Crystal & Case & Theory & Remark & Result \\
\hline
a-SiO2 after densification & reaction Si-O + H2 → Si-H + H-O of one molecule with one Si-O bond, attack at the Si of one SiO4 unit, 1.62 Å bond taken as typical, leaving O shared by 2 Si with a bridging angle of 137° & PBE0-D3(BJ) on r²SCAN+rVV10 geometries & the same calculation in r2SCAN+rVV10 missed its lab check on reaction energies; the glass is a bond-switching model & overall reaction energy from the free gas molecule and guest-free glass to the product (negative if downhill) 1.97 eV \\
θ-TaN(0001), with a full layer of NH in the places of the next N & reaction N-H* + InMe3 → N-InMe2* + CH4 (first ligand exchange), slab model with a 0.89 nm² lateral cell & r²SCAN+rVV10 & not checked against measurements; a structure isn't fully relaxed; its electronic state is in doubt & E(adsorbed products) − E(separated reactants), before desorption -1.52 eV; desorption energy of the gas-phase product 0.19 eV \\
the reaction Al(CH3)2* → Al(CH3)* + CH3* on Al/Ru-terminated RuAl(110) & - & rev-vdW-DF2 & this method puts whole depositions too far uphill & reaction energy E_rxn, non-interacting separate adsorbates -0.22 eV \\
HCO* → CH* + O* on Al/Cu-terminated θ-CuAl2(101) & - & RPBE//rev-vdW-DF2 & not checked against measurements; the surface itself rearranges & reaction energy E_rxn, non-interacting separate adsorbates -1.34 eV \\
reaction Al(acac)(CH3)2* → Al(acac)(CH3)* + CH3* on Al-terminated Ni2Al3(10-11) & acac: acetylacetonate & optB88-vdW//rev-vdW-DF2 & this method puts whole depositions too far uphill & reaction energy E_rxn, non-interacting separate adsorbates -0.33 eV \\
reaction Hf(NH2)CpCl2* → Hf(HCl)Cp(NH)Cl* on Hf/N-terminated HfN(100) & - & optB88-vdW//rev-vdW-DF2 & this method puts whole depositions too far uphill & reaction energy E_rxn, non-interacting separate adsorbates 2.78 eV \\
the reaction SiH3CH3* → CH3* + SiH3* on Si-terminated MnP-type RhSi(011) (axes b < a < c) precovered with 20.2 Rh per nm² & 1.58 nm² cell & rev-vdW-DF2 & not checked against measurements; it may split as it lands & reaction energy E_rxn, non-interacting separate adsorbates -1.47 eV \\
reaction HCl* → Cl* + H* on Ni-terminated δ-Ni2Si(100) (axes b < a < c) precovered with 3.8 SiCl per nm² & slab area 1.05 × 10⁻¹⁴ cm² per cell & optB88-vdW//rev-vdW-DF2 & not checked against measurements & reaction energy E_rxn, non-interacting separate adsorbates -0.63 eV \\
cleavage of iodine from surface-bound SiCl2I, with SiCl2 and I both staying adsorbed, on Mo5Si3(110) terminated by silicon & - & rev-vdW-DF2 & not checked against measurements & reaction energy E_rxn, non-interacting separate adsorbates -1.15 eV \\
Si(100)-(2×1) surface with every surface dimer terminated by one F per atom & etch step F(g) → F (on the site's own Ge), with the surface's Si-Si and Ge-F parted, and Si-F formed (the first reaction of F• near the Ge-Si back bond of (*Si)GeF3; once the site has reacted with 2 F2; Ge in place of the reacting Si atom), periodic surface cell, 1.18 nm² in area & HSE06-D3(BJ)//r²SCAN+rVV10 & not checked against measurements & energy of the product relative to the separated reactants -3.35 eV \\
In2O3 in non-crystalline form & reaction In-O + HCl → In-Cl + H-O of one molecule with one In-O bond, one representative scissile bond (2.24 Å), attacked In centre bound to 6 O, leaving-group O bound to 4 In at 90°, 110° and 167° to the scissile bond & r²SCAN on r²SCAN+rVV10 geometries & the same calculation in r2SCAN+rVV10 missed its lab check on reaction energies; a learned potential made the glass; other bonds change too; the search is unsure in glasses with a metal; the molecule falls apart with no barrier; includes a lasting rearrangement of the glass & overall reaction energy from the free gas molecule and guest-free glass to the product (negative if downhill) 1.66 eV \\
bare Pt(111) & reaction Br* + H* → HBr (ligand's removal by adsorbed hydrogen; following HBr → Br* + H*), 1.07 nm² cell & rev-vdW-DF2//r²SCAN+rVV10 & not checked against measurements; its electronic state is in doubt & reaction energy including product desorption 1.43 eV \\
reaction Ni(dmap)2* → Ni(dmap)* + dmap* on Ni/Si-terminated NiSi(111) precovered with 10.4 O per nm² & 1.54 nm² cell, dmap: 1-dimethylamino-2-propoxide & RPBE//rev-vdW-DF2 & this method puts whole depositions too far uphill; the surface itself rearranges; the layer rearranges into a lower form than its reference; an adsorbed state may be short-lived; the layer has a lower arrangement that the search missed; may include a further rebuilding of the surface & reaction energy E_rxn, non-interacting separate adsorbates -2.65 eV \\
Mo(NH3)P(PF3)2* decomposition to Mo(NH3)(PF3)2* + P* over Mo/N-terminated β-Mo2N(001) & - & RPBE//rev-vdW-DF2 & this method puts whole depositions too far uphill & reaction energy E_rxn, non-interacting separate adsorbates 0.47 eV \\
(110) facet of MgF2 & ligand transfer F* + AlCl(CH3)2 → CH3* + AlFCl(CH3), which hands CH3 to a top Mg atom (originally bonded to 5 F), periodic surface cell, 1.58 nm² in area & ωB97M-V//r²SCAN+rVV10 & not checked against measurements; the product has a lower form & reaction energy from the separated reactants to the separated products 1.98 eV; desorption energy of the volatile product 2.67 eV \\
loss of one H atom from adsorbed CH3CH2OH to the Ru(0001) surface, leaving CH3CHOH* and H*, at a PF3 precoverage of 2.9 per nm² & slab area 1.02 × 10⁻¹⁴ cm² per cell & rev-vdW-DF2 & not checked against measurements & reaction energy E_rxn, non-interacting separate adsorbates -0.10 eV \\
La2Si2O7 in non-crystalline form & reaction La-O + NH3 → La-NH2 + H-O of one molecule with one La-O bond, breaking one 2.16 Å bond picked so that both TS and product lie low in energy, where the target La has 6 bonds to O and the outgoing O has 3 to La, the breaking one meeting the others at 127° and 138° & r²SCAN on r²SCAN+rVV10 geometries & the same calculation in r2SCAN+rVV10 missed its lab check on reaction energies; a learned potential made the glass; other bonds change too; the search is unsure in glasses with a metal; the attacked bond doesn't fully break & overall reaction energy from the free gas molecule and guest-free glass to the product (negative if downhill) -0.06 eV \\
the reaction CH2CH* → C2H2* + H* on Si-terminated ZrSi2(021) (axes c < a < b) & - & RPBE//rev-vdW-DF2 & not checked against measurements & reaction energy E_rxn, non-interacting separate adsorbates 0.15 eV \\
CC(O)CCHO* → CC(O)CCO* + H* on Ir(100) & - & rev-vdW-DF2 & not checked against measurements & reaction energy E_rxn, non-interacting separate adsorbates 0.15 eV \\
Ta3N5 in non-crystalline form & reaction Ta-N + H2S → Ta-SH + H-N of one molecule with one Ta-N bond, one scissile bond of 1.94 Å chosen for a low-energy product, 5 N around the attacked Ta, 3 Ta around the leaving N at 100° and 102° to the scissile bond & PBE0-D3(BJ) on r²SCAN+rVV10 geometries & the same calculation in r2SCAN+rVV10 missed its lab check on reaction energies; a learned potential made the glass; other bonds change too; the search is unsure in glasses with a metal; the molecule falls apart with no barrier; the attacked bond doesn't fully break & overall reaction energy from the free gas molecule and guest-free glass to the product (negative if downhill) -0.75 eV \\
InN (11-20) surface, otherwise clean & reaction C2H5* + H* → C2H6(g) (recombinative desorption) at two bonded surface atoms (In-C2H5 and N-H), slab model with a 1.40 nm² lateral cell & rev-vdW-DF2//r²SCAN+rVV10 & not checked against measurements & reaction energy including product desorption 0.91 eV; reaction energy to the adsorbed products, before desorption 0.66 eV; desorption energy of the gas-phase product 0.25 eV \\
reaction HfCp2Cl2* → HfCpCl2* + (Cp)* on Si-terminated HfSi(210) (axes b < c < a) & - & rev-vdW-DF2 & this method puts whole depositions too far uphill & reaction energy E_rxn, non-interacting separate adsorbates -0.86 eV \\
elementary step *N2H4 → 2 *NH2 on Mo(110) in the presence of 12.5 preadsorbed CO species per nm² & slab area 1.12 × 10⁻¹⁴ cm² per cell & rev-vdW-DF2 & not checked against measurements & reaction energy E_rxn, non-interacting separate adsorbates -1.43 eV \\
clean (100) surface of MgO & ligand transfer O* + POCl3 → O-POCl2* + Cl*, which hands Cl to a top Mg atom (originally bonded to 5 O), periodic surface cell, 1.41 nm² in area & RPBE//r²SCAN+rVV10 & not checked against measurements & energy of the product relative to the separated reactants -0.52 eV \\